DFT results

r2SCAN+rVV10 predicts that a (001) slab of bismoclite (BiClO) has an ionization potential (semilocal DFT) of 7.63 eV and an electron affinity (semilocal DFT) of 4.61 eV.
r2SCAN+rVV10 gives a (001) slab of AlCdCl4 in P-1, No. 2 an ionization potential (semilocal DFT) of 6.53 eV and an electron affinity (semilocal DFT) of 3.22 eV.
r2SCAN+rVV10 gives the (10-10) surface of AuGaO2 in P63/mmc (against: TiO2) an ionization potential (semilocal DFT) of 5.18 eV and an electron affinity (semilocal DFT) of 4.92 eV.
r2SCAN+rVV10 predicts that a (11-20) slab of wurtsalt N2ZnZr (atoms: as cut) has an ionization potential (semilocal DFT) of 4.69 eV and an electron affinity (semilocal DFT) of 2.22 eV.
r2SCAN+rVV10 predicts that a (12-32) slab of Al2SSe3Zn in R-3m, No. 166 has an ionization potential (semilocal DFT) of 6.26 eV and an electron affinity (semilocal DFT) of 4.18 eV.
r2SCAN+rVV10 predicts that a (001) slab of ordered AlSe0.5S0.5 in P2/m, No. 10 has an ionization potential (semilocal DFT) of 5.66 eV and an electron affinity (semilocal DFT) of 4.15 eV.
r2SCAN+rVV10 predicts that a (001) slab of Cd3Cl16HgLi8 in Pm, No. 6 has an ionization potential (semilocal DFT) of 8.41 eV and an electron affinity (semilocal DFT) of 5.51 eV.
r2SCAN+rVV10 predicts that the (101) surface of Cu2CdI4 in I-42m has an ionization potential (semilocal DFT) of 5.34 eV and an electron affinity (semilocal DFT) of 3.59 eV.
r2SCAN predicts that a (0001) slab of NPThZn in R-3m, No. 166 has an ionization potential (semilocal DFT) of 4.87 eV and an electron affinity (semilocal DFT) of 3.53 eV.
r2SCAN+rVV10 predicts that a (001) slab of CrO4Pb in I41/a, No. 88 has an ionization potential (semilocal DFT) of 7.20 eV and an electron affinity (semilocal DFT) of 5.42 eV.
r2SCAN+rVV10 predicts that a (110) slab of chalcopyrite As2CdSi in I-42d, No. 122 has an ionization potential (semilocal DFT) of 5.14 eV and an electron affinity (semilocal DFT) of 3.81 eV. When As2CdSi (chalcopyrite, I-42d) is measured, the electron affinity is 3.85 eV.
r2SCAN+rVV10 predicts that a (001) slab of BrNbO2 in P21/m, No. 11 has an ionization potential (semilocal DFT) of 7.42 eV and an electron affinity (semilocal DFT) of 5.42 eV.